First-principles data

We ran the study of adsorption in BEEF-vdW (on RPBE's structures) on the (0001) face of Co2GaGe2 in P-3m1, #164 and found that its BEEF-vdW ensemble spread of the H* binding energy is 0.08 eV, its Bayesian error estimate for the CO adsorption energy (BEEF-vdW) is 0.15 eV and its σ_BEEF-vdW(ΔE_ads(H) − ΔE_ads(CO)) is 0.11 eV.